Within DFT-r2SCAN, a dilute substitutional B impurity at the Ge site in SrCo2Ge2 [I4/mmm] (remark: with a chemical potential of -0.37 eV for the replaced atom) is found to have an enthalpy of dissolution of the solute from its elemental form of 0.46 eV.
Dilute-limit Sn incorporation in bcc chromium metal was studied in DFT-r2SCAN (remark: it replaces Cr), where its enthalpy of dissolution of the solute from its elemental form equals 0.96 eV, its heat of solution ΔH_sol at the solubility limit equals 0.96 eV and its relaxation volume ΔV_rel equals 8.0 Å³ per solute atom.
A dilute Zn solute in NbAs [I41md] was studied in DFT-r2SCAN (remark: it replaces As; with a chemical potential of -1.25 eV for the replaced atom), where its enthalpy of dissolution of the solute from its elemental form equals 1.91 eV.
Dilute-limit Sn incorporation in Heusler MgPd2Sb was studied in DFT-r2SCAN (remark: it replaces Sb; with a chemical potential of -0.37 eV for the replaced atom), where its enthalpy of dissolution of the solute from its elemental form equals -0.63 eV.
Dilute-limit Ni incorporation in cubic Ti3Sb was studied in DFT-r2SCAN (remark: it replaces Sb; with a chemical potential of -1.78 eV for the replaced atom), where its enthalpy of dissolution of the solute from its elemental form equals -0.12 eV.
Dilute-limit Ga incorporation in CaPt2 [P63/mmc] was studied in DFT-r2SCAN (remark: it replaces Pt; with a chemical potential of -0.75 eV for the replaced atom), where its enthalpy of dissolution of the solute from its elemental form equals -1.03 eV.
Within DFT-r2SCAN, dilute-limit Al incorporation in TbAgPb [P63mc] (remark: it replaces Pb; with a chemical potential of -0.69 eV for the replaced atom) is found to have an enthalpy of dissolution of the solute from its elemental form of -0.61 eV.
Dilute-limit Al incorporation in Mo2RuB2 [Pnnm] was studied in DFT-r2SCAN (remark: it replaces Ru; with a chemical potential of 0.0 eV for the replaced atom), where its enthalpy of dissolution of the solute from its elemental form equals -0.32 eV.
Within DFT-r2SCAN, dilute-limit Sb incorporation in B20-type manganese monogermanide (remark: it replaces Ge; with a chemical potential of 0.0 eV for the replaced atom) is found to have an enthalpy of dissolution of the solute from its elemental form of 0.63 eV.
A dilute Ru solute in YMgCu4 [F-43m] was studied in DFT-r2SCAN (remark: it replaces Cu; with a chemical potential of -0.24 eV for the replaced atom), where its enthalpy of dissolution of the solute from its elemental form equals 0.01 eV.
Within DFT-r2SCAN, dilute-limit As incorporation in WCo3 [P-6m2] (remark: it replaces W; Another defect let the crystal relax to a form that is 4 meV per atom lower, so the crystal may be unstable, though in a metal so small a gain may come from the sampling of k-points; with a chemical potential of 0.0 eV for the replaced atom) is found to have an enthalpy of dissolution of the solute from its elemental form of -1.81 eV.
Dilute-limit Ga incorporation in copper germanium telluride [Imm2] was studied in r2SCAN+rVV10 (remark: it replaces Ge; with a chemical potential of -0.14 eV for the replaced atom), where its enthalpy of dissolution of the solute from its elemental form equals -1.14 eV.
Within DFT-r2SCAN, dilute-limit Cu incorporation in FePd2 [I4/mmm] (remark: it replaces Fe; with a chemical potential of -0.19 eV for the replaced atom) is found to have an enthalpy of dissolution of the solute from its elemental form of -0.14 eV.
Dilute-limit Ba incorporation in A15 triniobium aluminide [Pm-3n] was studied in DFT-r2SCAN (remark: it replaces Al; with a chemical potential of -1.05 eV for the replaced atom), where its enthalpy of dissolution of the solute from its elemental form equals 3.19 eV.
Dilute-limit Mo incorporation in SrMnBi2 [I4/mmm] was studied in r2SCAN+rVV10 (remark: it replaces Mn; with a chemical potential of -0.19 eV for the replaced atom), where its enthalpy of dissolution of the solute from its elemental form equals 1.62 eV.
A dilute O solute on N's site in Nb3Cr3N [Fd-3m] was studied in DFT-r2SCAN (remark: with a chemical potential of -3.16 eV for the replaced atom), where its enthalpy of dissolution of the solute from its elemental form equals -4.25 eV.